First-principles data

With r2SCAN+U and HSE06, we obtain for magnesium ferrite (Cmcm) an ε(0) of 31.9. As measured, MgFe2O4 (Fd-3m) has a static permittivity of 8.53 (ceramic, at 6.6 cm wavelength, sintered 1200 C, slowly cooled).

With r²SCAN, we obtain for F7 Rb3 Si1 (P4/mbm) an ε(0) of 6.7.